Simulation summary

Formula	Case	Functional	Remark	Mo 3d5/2 binding energy (referenced to the Fermi level, calibrated to one measured line) [eV]	XPS chemical shift of Mo 3d5/2 from the substrate component [eV]	Initial-state contribution to the Mo 3d5/2 core-level shift relative to the substrate peak [eV]	Final-state component of the Mo 3d5/2 CLS (referenced to the substrate line) [eV]
Mo(110) with half a monolayer of O adsorbed at three-fold hollows in a (2×1) pattern	surface Mo atom (bonded to O and 10 Mo, and to Cl of the adsorbate; 1.1 Å below the adsorbate-free surface's top heavy atom; one of 4 alike) beside reacted Si2Cl6 (split into Cl4Si2 (on O) and 2 × Cl (on Mo)), 0.89 nm⁻² coverage	r2SCAN ΔSCF on r2SCAN+rVV10 geometries	its lab check passed, but had no case like this; other products may be lower	228.11	0.22	0.36	-0.14